First-principles data

1. AlGa (space group P4/mmm), at 4 GPa: DFT-PBE (remark: doubtful) density of states within about 0.2 eV of the Fermi energy 0.368 states/eV per atom
2. Sr2RuNbO6 (space group I4/m), +2.25% (001) biaxial strain, out-of-plane dimension fixed: DFT-PBE density of states within about 0.2 eV of the Fermi energy 0.345 states/eV per atom, spin polarisation near the Fermi level -87.18 %, maximum local spin moment 0.772 Bohr magnetons, total energy per atom referenced to zero strain 13.94 meV per atom, average in-plane normal stress (+ tensile, − compressive) 7.722 GPa
3. MnGa2SiO6 (space group P-6m2): DFT-PBEsol density of states within about 0.2 eV of the Fermi energy 0.171 states/eV per atom, spin polarisation near the Fermi level 2.27 %, maximum local spin moment 3.811 Bohr magnetons
4. PtNiGe2 (space group Pmc21), -3% uniaxial strain along [001]: DFT-r2SCAN density of states within about 0.2 eV of the Fermi energy 0.301 states/eV per atom, total energy per atom referenced to zero strain 7.203 meV per atom, tension-positive uniaxial stress -5.022 GPa
5. Si2CGe (space group P3m1): rev-vdW-DF2 density of states within about 0.2 eV of the Fermi energy 0.154 states/eV per atom
6. WZrSe2Te2 (space group P3m1): DFT-r2SCAN density of states within about 0.2 eV of the Fermi energy 0.225 states/eV per atom
7. hcp Au (space group P63/mmc), -0.8% biaxial strain in the (11-20) plane: DFT-PBE density of states within about 0.2 eV of the Fermi energy 0.317 states/eV per atom, Fermi-surface average of vF 12.26 10⁵ m/s, average in-plane normal stress (+ tensile, − compressive) -0.228 GPa
8. HfSi (space group Cmmm): DFT-r2SCAN density of states within about 0.2 eV of the Fermi energy 0.423 states/eV per atom
9. Pt2Ni2GeSi3 (space group Pm), ε_biax = +1.6% in the (001) plane: revPBE density of states within about 0.2 eV of the Fermi energy 0.322 states/eV per atom
10. Pt2Pd2GeSi3 (space group Pm): SCAN density of states within about 0.2 eV of the Fermi energy 0.256 states/eV per atom
11. Ru2GeO (space group P-6m2): DFT-PBE density of states within about 0.2 eV of the Fermi energy 1.045 states/eV per atom
12. hcp Cu: DFT-PBEsol density of states within about 0.2 eV of the Fermi energy 0.319 states/eV per atom, Fermi-surface average of vF 10.13 10⁵ m/s
13. B2 MgAg (space group Pm-3m), -1.5% uniaxial strain along [110]: PBE+SOC density of states within about 0.2 eV of the Fermi energy 0.282 states/eV per atom, Fermi-surface average of vF 12.75 10⁵ m/s, total energy per atom referenced to zero strain 1.113 meV per atom, tension-positive uniaxial stress -1.299 GPa
14. YCo3B2 (space group P6/mmm), +3% biaxial strain in the (0001) plane: DFT-r2SCAN density of states within about 0.2 eV of the Fermi energy 0.550 states/eV per atom
15. D023 ZrAl3 (space group I4/mmm), at 5 GPa: DFT-PBEsol density of states within about 0.2 eV of the Fermi energy 0.265 states/eV per atom
16. AgAsCl4 (space group P-1), at the lattice parameters of AgSbCl4: PBE+D3(BJ) density of states within about 0.2 eV of the Fermi energy 0.739 states/eV per atom
17. rock-salt NbC: DFT-r2SCAN density of states within about 0.2 eV of the Fermi energy 0.356 states/eV per atom, Fermi-surface average of vF 8.420 10⁵ m/s
18. BaTaO3 (space group Pm-3m), ε_biax = -1.5% in the (111) plane: DFT-PBEsol (remark: doubtful) density of states within about 0.2 eV of the Fermi energy 0.235 states/eV per atom
19. BaCo2As2 (space group I4/mmm), pressurized to 20 GPa: DFT-PBEsol density of states within about 0.2 eV of the Fermi energy 0.706 states/eV per atom
20. delta-TaN (space group Fm-3m): r²SCAN+SOC density of states within about 0.2 eV of the Fermi energy 0.397 states/eV per atom
21. InGa3Te4 (space group P3m1): rVV10 density of states within about 0.2 eV of the Fermi energy 0.031 states/eV per atom
22. PdNi3Ge4 (space group Pm), -2.4% uniaxial strain along [100], other dimensions held: DFT-PBE density of states within about 0.2 eV of the Fermi energy 0.324 states/eV per atom, total energy per atom referenced to zero strain 6.113 meV per atom, tension-positive uniaxial stress -5.564 GPa
23. LiPd (space group P-6m2), +3% (10-10) biaxial strain, out-of-plane dimension fixed: WC+SOC density of states within about 0.2 eV of the Fermi energy 0.339 states/eV per atom, Fermi-surface average of vF 7.182 10⁵ m/s
24. Hf2TiCN2 (space group P3m1), ε_biax = -0.5% in the (11-20) plane: DFT-PBE density of states within about 0.2 eV of the Fermi energy 0.300 states/eV per atom, total energy per atom referenced to zero strain 1.007 meV per atom, average in-plane normal stress (+ tensile, − compressive) -2.685 GPa